Computed values

r2SCAN meta-GGA predicts that SrPd₉Ge₂ in No. 141 has an interband imaginary permittivity ε″ at 3 eV of 12 and an interband imaginary permittivity ε″ at 5 eV of 4.2.

r2SCAN meta-GGA predicts that Sc₄Ir₅In in No. 123 has an electronic density of states N(E_F) with SO coupling of 0.15 per eV per atom.